{"compound": "monoclinic Li2O4Rb2Th", "space_group": "C2/m, #12", "system": "+2.25% biaxial (010) strain at constant perpendicular cell length", "method": "HSE06+BSE", "589 nm refractive index with excitonic contributions included": 1.911}
{"compound": "orthorhombic ordered Mg0.75Zn0.25O", "space_group": "Cmmm, #65", "system": "(001) in-plane biaxial strain of +2%", "method": "G0W0+BSE", "589 nm refractive index with excitonic contributions included": 1.862}
{"compound": "MgGa2SiN4", "space_group": "I-42m", "system": "at 6 GPa", "method": "G0W0+BSE", "589 nm refractive index with excitonic contributions included": 2.238}
{"compound": "NaLuO2", "space_group": "P63/mmc", "system": "at 2 GPa", "method": "HSE06+BSE", "589 nm refractive index with excitonic contributions included": 1.997}
{"compound": "cubic AlN", "space_group": "Fm-3m, #225", "observed": "AlN (phase not stated): refractive index = 2.2 (visible light)", "method": "HSE06+BSE", "589 nm refractive index with excitonic contributions included": 2.294}
{"compound": "tetragonal AlMg2NaS4", "space_group": "I-42m, #121", "system": "(100) in-plane biaxial strain of +1.2%", "method": "HSE06+BSE", "589 nm refractive index with excitonic contributions included": 2.245}
{"compound": "tetragonal HNaS", "space_group": "I4/m, #87", "method": "G0W0+BSE", "589 nm refractive index with excitonic contributions included": 1.973}
{"compound": "ilmenite-type GeMgO3", "space_group": "R-3, #148", "system": "-1% axial strain in the [0001] direction", "observed": "unstrained GeMgO3 (phase not stated): refractive index = 1.755 (at 589 nm, middle principal value)", "method": "HSE06+BSE", "589 nm refractive index with excitonic contributions included": 1.906}
{"compound": "orthorhombic GeN2Zn", "system": "(001) in-plane biaxial strain of +1.5%", "observed": "GeN2Zn (Pna21): refractive index = 2.34 (film, at 632.8 nm, in the basal plane, TM guided mode, assumed to be n_y)", "method": "HSE06+BSE", "589 nm refractive index with excitonic contributions included": 2.483}
{"compound": "orthorhombic Be2N3P", "space_group": "Cmc21, #36", "system": "at a pressure of 10 GPa", "method": "HSE06+BSE", "589 nm refractive index with excitonic contributions included": 2.146}
{"compound": "CsKBe2Br6", "space_group": "Cm", "method": "G0W0+BSE", "589 nm refractive index with excitonic contributions included": 1.720}
{"compound": "tetragonal GeO4Sr2", "space_group": "I4/mmm, #139", "method": "HSE06+BSE", "589 nm refractive index with excitonic contributions included": 2.005}